Calculated properties

| crystal | space group | case | method | remark | result |
|---|---|---|---|---|---|
| CuAl2-type iron digermanide | - | substitutional chromium impurity at the germanium site (CrGe), on 1 of 16 sublattice sites | HSE06 | - | average DOS within approximately ±0.4 eV of the Fermi level 0.253 states/eV per atom; degree of spin polarisation around E_F 15.15 %; maximum atom-resolved spin moment 3.377 μB |
| TaNb3C2N2 | P-6m2 | neutral O interstitial, 32-atom cell | rev-vdW-DF2 | - | average DOS within approximately ±0.4 eV of the Fermi level 0.352 states/eV per atom |
| tetragonal Pd₂AgCu₅ | I4/mmm, No. 139 | - | AM05 | - | average DOS within approximately ±0.4 eV of the Fermi level 0.336 states/eV per atom |
| Co2Ni3Cu | P-3m1 | - | r²SCAN+rVV10 | - | average DOS within approximately ±0.4 eV of the Fermi level 0.950 states/eV per atom; degree of spin polarisation around E_F -69.10 %; maximum atom-resolved spin moment 1.989 μB |
| Ta3W5C3N5 | Pm | neutral N vacancy (site 3 of 5), 32-atom cell | r2SCAN | - | average DOS within approximately ±0.4 eV of the Fermi level 0.390 states/eV per atom |
| orthorhombic Rh₃Zn₂Al | Cmmm, No. 65 | neutral vacant aluminum site (VAl), 36-atom simulation cell | HSE03 | - | average DOS within approximately ±0.4 eV of the Fermi level 0.367 states/eV per atom |
| monoclinic YSc₅SiSe₃S₂ | Cm, No. 8 | - | PBEsol | - | average DOS within approximately ±0.4 eV of the Fermi level 0.435 states/eV per atom |
| hexagonal Sc₅Si₃ | P6₃/mcm, No. 193 | - | LDA | - | average DOS within approximately ±0.4 eV of the Fermi level 0.735 states/eV per atom |
| monoclinic SnHfNb₂S₈ | P2/m, No. 10 | neutral vacant sulfur site (VS) (next to 1 Hf and 2 Nb), 24-atom simulation cell | rVV10 | - | average DOS within approximately ±0.4 eV of the Fermi level 0.400 states/eV per atom |
| AlB2-type zirconium diboride | - | substitutional cobalt impurity at the zirconium site (CoZr), on 1 of 8 sublattice sites | r2SCAN | - | average DOS within approximately ±0.4 eV of the Fermi level 0.168 states/eV per atom; degree of spin polarisation around E_F -17.98 %; net spin magnetisation per cell 2.736 μB; maximum atom-resolved spin moment 2.141 μB |
| tetragonal FePt₂Ga | I4/mmm, No. 139 | - | r²SCAN+rVV10 | - | average DOS within approximately ±0.4 eV of the Fermi level 0.445 states/eV per atom; degree of spin polarisation around E_F -53.29 %; maximum atom-resolved spin moment 3.242 μB |
| hexagonal ZrPd₆Si₄ | P6̄m2, No. 187 | substitutional platinum impurity at the palladium site (PtPd) (11-fold site), on 1 of 36 sublattice sites | SCAN+rVV10 | - | average DOS within approximately ±0.4 eV of the Fermi level 0.372 states/eV per atom |
| Hf5ZrC3N3 | Amm2 | - | optB88-vdW | - | average DOS within approximately ±0.4 eV of the Fermi level 0.221 states/eV per atom |
| trigonal ordered Hf₀.₅Zr₁.₅N | P3̄m1, No. 164 | - | SOGGA | - | average DOS within approximately ±0.4 eV of the Fermi level 0.746 states/eV per atom |
| cubic Nb₆PtAl | Pm3̄, No. 200 | - | r2SCAN | - | average DOS within approximately ±0.4 eV of the Fermi level 1.135 states/eV per atom |
| tetragonal Ti₈CN₄ | P4̄m2, No. 115 | substitutional niobium impurity at the titanium site (NbTi) (site 4 of 4), on 1 of 16 sublattice sites | vdW-DF-C09 | - | average DOS within approximately ±0.4 eV of the Fermi level 0.542 states/eV per atom |
| hexagonal TiNi₃Ge₂ | P6₃/mmc, No. 194 | substitutional silicon impurity at the germanium site (SiGe), on 1 of 12 sublattice sites | LDA | - | average DOS within approximately ±0.4 eV of the Fermi level 0.708 states/eV per atom |
| τ4-FeAl₃Si₂ | Pbcn, No. 60 | substitutional zinc impurity at the aluminum site (ZnAl) (10-fold site), on 1 of 12 sublattice sites | PBEsol | - | average DOS within approximately ±0.4 eV of the Fermi level 0.281 states/eV per atom |
| cubic Y₃Ni₆Al₂ | Im3̄m, No. 229 | substitutional tin impurity at the aluminum site (SnAl), on 1 of 8 sublattice sites | HSEsol | - | average DOS within approximately ±0.4 eV of the Fermi level 0.415 states/eV per atom |
| orthorhombic SrPd₁₂ | Immm, No. 71 | substitutional cadmium impurity at the palladium site (CdPd) (site 2 of 3), on 1 of 24 sublattice sites | r²SCAN-L | - | average DOS within approximately ±0.4 eV of the Fermi level 1.236 states/eV per atom |
| orthorhombic V₃Pd₅ | Cmmm, No. 65 | - | optPBE-vdW | - | average DOS within approximately ±0.4 eV of the Fermi level 1.141 states/eV per atom |
| orthorhombic copper germanium sulfide | Imm2, No. 44 | substitutional phosphorus impurity at the sulfur site (PS) (next to 3 Cu and 1 Ge), on 1 of 15 sublattice sites | PBEsol | - | average DOS within approximately ±0.4 eV of the Fermi level 0.214 states/eV per atom |
| Hf6CN5 | P2/m | neutral N vacancy (site 1 of 3), 24-atom cell | OFR2 | - | average DOS within approximately ±0.4 eV of the Fermi level 0.300 states/eV per atom |
| NbPt3 | Pmmn | - | r2SCAN | - | average DOS within approximately ±0.4 eV of the Fermi level 0.555 states/eV per atom |
| trigonal TiTaGe | P31m, No. 157 | neutral vacant tantalum site (VTa), 27-atom simulation cell | HSE06 | - | average DOS within approximately ±0.4 eV of the Fermi level 0.360 states/eV per atom |
| tetragonal In₉Sn₂Bi | P4/mmm, No. 123 | neutral carbon at an interstitial site (Cᵢ), 24-atom simulation cell | PBEsol | - | average DOS within approximately ±0.4 eV of the Fermi level 0.495 states/eV per atom |
| Hf4Ta4TeSe3 | I4mm | - | r²SCAN+D3(BJ) | - | average DOS within approximately ±0.4 eV of the Fermi level 0.545 states/eV per atom; enthalpy of mixing ΔH_mix from the P4/nmm end members HfTaSe and HfTaTe 3.396 meV per atom |
| Ca2Rh3Ni | R-3m | neutral H interstitial, 24-atom cell | HSE06 | - | average DOS within approximately ±0.4 eV of the Fermi level 0.504 states/eV per atom |
| trigonal ZrWC₂ | P3, No. 143 | substitutional vanadium impurity at the zirconium site (6-fold site), on 1 of 9 sublattice sites | TM | - | average DOS within approximately ±0.4 eV of the Fermi level 0.412 states/eV per atom |
| ScZrP2 | R-3m | Ta substituting for Zr, 1 in 7 | OFR2 | - | average DOS within approximately ±0.4 eV of the Fermi level 0.385 states/eV per atom |
| monoclinic ZrTi₆Sn₄ | C2/m, No. 12 | substitutional antimony impurity at the tin site (SbSn) (12-fold site), on 1 of 12 sublattice sites | vdW-DF2 | - | average DOS within approximately ±0.4 eV of the Fermi level 1.051 states/eV per atom |
| tetragonal Zr₂Ti₄CrN₇ | I4/mmm, No. 139 | - | AM05 | not the ground state | average DOS within approximately ±0.4 eV of the Fermi level 0.403 states/eV per atom; degree of spin polarisation around E_F 0.74 %; maximum atom-resolved spin moment 2.203 μB |